According to DD-PBE0 on HSE06 geometries, N on O's site next to a vacancy of O in rutile SnO2 (space group P42/mnm) (charge +2, spin 1/2, about C2v symmetry, nucleus: Sn with 5 O at 2.03 to 2.06 Å and 1 N at 2.25 Å, 2.25 Å from the atom with the most spin) (remark: the isotropic part lacks core polarization) has a ¹¹⁹Sn isotropic hyperfine parameter of 148 MHz and an anisotropic ¹¹⁹Sn hyperfine coupling constant b (A∥ = a + 2b) of 6.15 MHz.